Compound; Symmetry; Case; Functional; Energy of a vacancy of Zn with the RPA's correction [eV]
zinc tungsten nitride Zn3WN4; Pmn2_1, no. 31; Vac_Zn⁰ defect; r2SCAN with the RPA's correction; 5.49